DFT results

At the HSE06@PBE level, a sheet of WMoTe4 (+0.8% biaxial strain in its plane) shows a calculated smallest direct gap of 1.613 eV.